First-principles data

Within r²SCAN+D3(BJ), Pb4H6Cl10Si4 [P-1] (at 4.5 GPa) is found to have a cell volume per atom of 19.6 Å^3/atom.